{"compound": "In2GaAlSe6", "system": "sheet", "method": "GLLB-SC", "electron effective mass [m₀]": 0.35}
{"compound": "wurtzite aluminium nitride", "method": "GGA-PBEsol", "calculated density [g/cm^3]": 3.230, "nearest-neighbor distance averaged over all atoms [angstrom]": 1.896, "a-axis length [angstrom]": 3.121, "cell parameter along the c axis [angstrom]": 4.996, "minimum Al–neighbor distance d_min [angstrom]": 1.896, "experimental value": "density = 3.23 g/cm³ (typical polycrystalline ceramic), a = 3.112 Å (wurtzite)"}
{"compound": "iron monotelluride (FeTe)", "space_group": "Cmcm", "method": "GGA-PBE", "total magnetic moment per atom [μB/atom]": 0.00}
{"compound": "InGa3O6", "space_group": "Cm", "system": "+0.75% [010] uniaxial strain", "method": "GFN1-xTB (tight binding)", "volume [Å3/atom]": 11.9}